- yttrium hexaboride (YB6) (Pm-3m, No. 221), Mg-for-Y substitution (Mg(Y)), 1 out of 8: r2SCAN+rVV10 density of states N(E) averaged over approximately EF ± 0.4 eV 0.116 states/eV per atom
- Mg6SSe5 (C2/m): MACE-MPA-0 (machine-learned potential) formation enthalpy -1.27 eV atom⁻¹
- cesium hexachlororuthenate (Cs2RuCl6) (Fm-3m, No. 225), (110) surface plane, 14.3 Å thin film: HSE06 largest atomic spin magnetic moment 1.552 Bohr magnetons
- Rb2TeBr2Cl2I2 (C2/m): r2SCAN K0 10 GPa
- Au3Mn (100) surface (I4/mmm, No. 139), 6.0 Å thin film: HSE06 magnetic moment per atom 1.18 μB/atom
- barium antimonate (BaSb2O6) (P-31m, No. 162): r2SCAN Hill shear modulus 43.77 GPa, E_Hill 114.2 GPa, single-crystal elastic constant C11 217.6 GPa, single-crystal elastic constant C12 103.2 GPa, single-crystal elastic constant C13 51.99 GPa, single-crystal elastic constant C33 106.4 GPa
- In2GaAlP2As2 (C2): SevenNet-0 (machine-learned potential) Hill shear modulus 26.61 GPa, E_Hill 69.72 GPa, enthalpy of mixing ΔH_mix from the Fmm2 end members Ga3AlP2As2 and In3AlP2As2 4.477 meV per atom, polycrystalline Poisson's ratio ν (Hill average) 0.310, Vickers hardness predicted by an empirical model 4.018 GPa, polycrystalline P-wave velocity 4.625 km/s
- MgZr2In (P4/mmm): PBEsol density of states N(E) averaged over approximately EF ± 0.4 eV 0.822 states/eV per atom